We ran DFT (r2SCAN) on O-vacancy-assisted migration of O-site F in periclase (MgO) (path: the lowest for long-range travel, charge +1) (remark: a rival form or path lies close; a doubtful electronic state; not checked against measurements) and found that its migration barrier at a hydrostatic volume change of -1.5% is 4.163 eV, its migration barrier at a hydrostatic volume change of +1.5% is 3.841 eV, its migration barrier at -2% biaxial strain in the (001) plane in the most favourable orientation is 4.260 eV, its migration barrier at +2% biaxial strain in the (001) plane in the most favourable orientation is 3.673 eV, its migration barrier at -1% strain under uniaxial stress along [110] in the most favourable orientation is 4.033 eV and its migration barrier at +1% strain under uniaxial stress along [110] in the most favourable orientation is 3.881 eV.
We ran hybrid DFT (HSE06) on Se on O's site in bixbyite In2O3 in Ia-3 (in its lowest form at each charge) (remark: not checked against measurements) and found that its transition level above valence band (+2/0) is 1.69 eV, its pressure coefficient of the transition level's height above the valence band (+2/0) is -1 meV/GPa and its pressure coefficient of the transition level's depth below the conduction band (+2/0) is 38 meV/GPa.
When gaseous InCl2(OH2) (name: aquadichloroindium) is calculated with ωB97M-V without VV10//ωB97X-D3(BJ), the dipole moment is 2.82 D.
We ran rev-vdW-DF2 on the loss of one H atom from adsorbed H2O to the Mo(110) surface, leaving OH* and H*, at an oxygen precoverage of 15.2 atoms per nm² (1.12 nm² cell) (remark: not checked against measurements; the surface itself rearranges) and found that its reaction energy (each species adsorbed separately) is 0.92 eV.
We ran HSE06-D3(BJ)//r2SCAN+rVV10 on the reaction Ru(EtCp)* + H2 → RuH(EtCp)* + H* (with that H on an atom that held the fragment) on amorphous Si3N4 with 4.3 NH2 and 4.3 NH per nm², carrying the product of N-H* + Ru(EtCp)(dmpd) → N-Ru(EtCp)* + Hdmpd (1.16 nm² cell) (remark: not checked against measurements; a higher saddle may lie on the way; an unconfirmed saddle; its edge-sharing tetrahedra may be unusually reactive; one patch of a glass that a learned potential made; the precursor's own reaction is doubtful; the reference surface relaxed to a lower form; the slab has a lower form) and found that its transition-state energy (relative to the separated reactants) is 0.51 eV.
We ran RPBE-D3//r2SCAN+rVV10 on H2O2 adsorbed on OH-terminated 4H-SiC(0001), with one OH on each top Si atom (coverage 1.02 per nm², intact) (remark: not checked against measurements; an idealized termination) and found that its adsorption energy (negative if bound) is -0.40 eV.
We ran DFT (r2SCAN) on an O atom (neighbours Ga at 1.85 Å (which has 4 O), Zn at 1.98 Å (4 O), In at 2.17 Å (6 O)) in amorphous InGaZnO4 of low density (5.24 g/cm³) (defect-free, quenched sample 8) (remark: not checked against measurements; a learned potential made the glass) and found that its initial-state O 1s binding-energy shift (relative to its element's mean in the defect-free film) is -0.46 eV.
When an O atom (bonded to 2 In and 2 Zn; 3.09 Å from the defect) at interstitial H (charge -1; as H on metal; nearest metals Zn at 1.6 Å, In at 2.0 Å, In at 2.4 Å, Zn at 2.8 Å and Ga at 3.7 Å) in amorphous phase of In-Ga-Zn-O with 2:1:1 cation stoichiometry is calculated with DFT (r2SCAN) (remark: such values missed their lab check; a learned potential made the glass; usually not the lowest form at this charge; includes a lasting rearrangement of the glass), the quadrupole coupling C_Q of ¹⁷O is -2.40 MHz and the field-gradient asymmetry η is 0.53.
We ran r2SCAN+rVV10 on wurtzite AlN with Sc on 25% of the cation sites ((0001) film at -3% biaxial strain, one quasi-random Al36Sc12N48 cell) (remark: not checked against measurements) and found that its static permittivity perpendicular to c (at fixed strain) is 8.77 and its static permittivity along c (at fixed strain) is 10.58.
When the gas-phase reaction Ti(C5Me5)Br3 → Ti(C5Me5)Br2 + Br is calculated with ωB97M(2)//PBE0-D3(BJ) (remark: the functionals disagree widely), the bond dissociation enthalpy at 298 K is 322.3 kJ/mol.
When Pca2₁ HfO2 with 3.12% Mg on cation sites, compensated by vacancies on 1.56% of O sites (clamped to the polar phase's (111) plane at 0% biaxial strain, in its own lowest orientation, one quasi-random Hf31MgO63 cell) is calculated with DFT (r2SCAN) (remark: not checked against measurements), the energy relative to the polar Pca21 film is 0.0 meV per formula unit.
We ran harmonic transition-state theory on r2SCAN+rVV10//rev-vdW-DF2 on the reaction Al(N(CH3)2)F* → AlF* + N(CH3)2* on Al-terminated RuAl(100) (remark: the same calculation in rev-vdW-DF2 missed its lab check on barriers) and found that its log10 of the forward rate constant in s⁻¹ (200 °C) is 0.2, its log10 of the forward rate constant in s⁻¹ (300 °C) is 2.5, its log10 of the forward rate constant in s⁻¹ (400 °C) is 4.2 and its log10 of the backward rate constant in s⁻¹ (300 °C, per site at unit coverages) is 10.4.
When the second transition state in the aqueous cleavage of the Si-O bond of Si(OH)3-OSiH3 (a cluster model of SiO2) by water (4 further explicit waters, in pure water, associative path; at this point: H transfer) is calculated with B3LYP-D4/C-PCM, the Si-O distance (bond to the leaving group) is 1.866 Å and the magnitude of the imaginary frequency is 546 cm-1.
We ran ωB97M-V//ωB97X-D3(BJ) on electron attachment to an isolated P(CF3)3 molecule with dissociation into neutral P(CF3)2 and the CF3⁻ anion (remark: not checked against measurements) and found that its thermochemical threshold energy at 0 K is 1.21 eV.
When S atom loss from gas-phase MoO2S⁻ to give MoO2⁻ is calculated with ωB97M-V//ωB97X-D3(BJ) (remark: not checked against measurements), the dissociation energy at 0 K is 5.46 eV.
When an O atom (neighbours Zn at 1.97 Å (which has 4 O), Zn at 2.06 Å (4 O), In at 2.16 Å (6 O), In at 2.26 Å (6 O); 3.02 Å from the defect) at an O vacancy (charge +1; the missing O was bonded to 2 In and 2 Zn; nearest metals Zn at 1.7 Å, In at 2.3 Å, In at 2.8 Å, Zn at 3.1 Å and Ga at 3.1 Å) in amorphous In-Ga-Zn oxide (In:Ga:Zn = 1:1:2) is calculated with HSE06 on r2SCAN geometries (remark: a learned potential made the glass; it may ionize in a larger cell; this form is never the stable one in HSE06), the net s spin on the atom (in its PAW sphere) is 0.009 electrons and the net p spin on the atom (in its PAW sphere) is 0.043 electrons.
We ran DFT (r2SCAN) on 4H-SiC (space group P6₃mc) with 0.781% of the Si atoms replaced by P (3.8×10²⁰ cm⁻³) (periodic array of neutral dopants, site beside 4 C (quasi-cubic), at the undoped r2SCAN lattice, site symmetry 3m) (remark: not checked against measurements; another form is close in energy, and other methods may prefer it) and found that its change from spin-orbit coupling in the Fermi level's depth in the band (undoped host with as many electrons in rigid bands) is 0.000 eV.
We ran DFT-PBEsol on polar orthorhombic (Pca21) ZrO2 ((001) film at 0% biaxial strain) (remark: not checked against measurements) and found that its lattice constant a is 5.257 Å, its lattice constant b is 5.051 Å and its lattice constant c is 5.070 Å.
When the reaction Cu(P(CH3)3)(Cp)* → Cu(P(CH3)3)* + (Cp)* on Al-terminated θ-CuAl2(001) is calculated with rev-vdW-DF2 (remark: this method puts whole depositions too far uphill), the reaction energy (each species adsorbed separately) is -0.89 eV.
We ran r2SCAN+rVV10 on one triplet O2 molecule in a-SiO2 with a low mass density (at one cell's lowest site, centred 3.03 Å from the nearest atom of the undisturbed glass, closest contact O to O 3.07 Å, at rest) (remark: the glass is a bond-switching model; the search can miss sites where the gas takes an electron or reacts) and found that its Bader charge of the molecule is -0.02 e, its share of the free molecule's spin that stays on it is 0.99, its bond length in the molecule is 1.225 Å, its largest displacement of an atom of the glass is 0.09 Å and its strain energy of the glass is 0.00 eV.
When the reaction Al* + 3 F* + 2 pyridine(g) → Al vacancy + AlF3(py)2(g) (py = pyridine) at a top Al atom (originally bonded to 3 O and 3 F) on fluorinated α-Al2O3(0001), θ(F) = 15.3 nm⁻² (1.37 nm² cell) is calculated with RPBE//r2SCAN+rVV10 (remark: not checked against measurements), the overall reaction energy per atom removed is 0.51 eV.
We ran BEEF-vdW on rescaled rev-vdW-DF2 geometries on one Al atom filling a single Mo vacancy 4.1 Å beneath the Si-terminated (110) facet of Mo3Si (remark: the same calculation in rev-vdW-DF2 missed its lab check on pure metals) and found that its substitution energy (Al taken from solid Al, Mo returned to solid Mo) is 0.72 eV.
We ran DFT (r2SCAN) on polar orthorhombic (Pca21) Hf0.5Zr0.5O2 with Ge on 6.25% of the cation sites ((001) film at +1% biaxial strain, one quasi-random Hf15Zr15Ge2O64 cell, single domain, axis 1 the long one and 3 along the polarization as counted from fluorite) (remark: not checked against measurements) and found that its piezoelectric constant d33,f of a clamped film (along its normal) is -6.12 pm/V.
We ran LAK on r2SCAN geometries on a Zn atom (bonded to 4 O; 3.51 Å from the defect) at interstitial H (charge -1; as H on metal; nearest metals Zn at 1.6 Å, Zn at 1.8 Å, In at 2.9 Å, Zn at 3.0 Å and In at 3.3 Å) in amorphous phase of In-Ga-Zn-O with 1:1:4 cation stoichiometry (remark: such values missed their lab check; a learned potential made the glass; usually not the lowest form at this charge) and found that its quadrupole coupling C_Q of ⁶⁷Zn is 20.2 MHz.